[PBE] trigonal silicon carbide [No. 156]: E − E_ZB = 0.38 meV atom⁻¹
[PET-MAD-S 1.6 (machine-learned potential)] rhombohedral As1 B2 Sb1 [No. 160], +4.5% biaxial strain in the (11-20) plane: isotropic average of the lattice thermal conductivity tensor at 300 K = 163.9 W m-1 K-1, κ_L (⊥ c, 300 K) = 197.5 W m-1 K-1, c-axis κ_lat at 300 K = 96.54 W m-1 K-1, Tr(κ_L)/3 at 300 K with zero isotopic mass variance = 201.2 W m-1 K-1